{"compound": "tetragonal niobium platinum silicide (NbPt5Si2)", "space_group": "P4/mcc", "method": "r2SCAN+rVV10", "formation energy from the elements [eV per atom]": -0.51}
{"compound": "monoclinic K3Er2P3O12", "space_group": "C2/c", "method": "r2SCAN", "formation energy from the elements [eV per atom]": -2.96}
{"compound": "monoclinic NiTiP2O8", "space_group": "C2/m", "method": "r2SCAN+U", "formation energy from the elements [eV per atom]": -2.51}
{"compound": "monoclinic Hf5Sc3YGe8Se24", "space_group": "Cm", "method": "r2SCAN+D4", "formation energy from the elements [eV per atom]": -1.14}
{"compound": "monoclinic hafnium niobium nitride (HfNb3N6)", "space_group": "P21/m", "method": "r2SCAN", "formation energy from the elements [eV per atom]": -1.24}
{"compound": "orthorhombic magnesium rhenium nitride (MgRe2N4)", "space_group": "Pnnm", "method": "r2SCAN+rVV10", "formation energy from the elements [eV per atom]": -0.59}
{"compound": "cubic PdSiSe", "space_group": "P213", "method": "r2SCAN", "formation energy from the elements [eV per atom]": -0.42}
{"compound": "VF5", "space_group": "Pnma", "expt.": "formation enthalpy -1481 kJ/mol (orthorhombic)", "method": "r2SCAN+rVV10", "formation energy from the elements [eV per atom]": -2.95}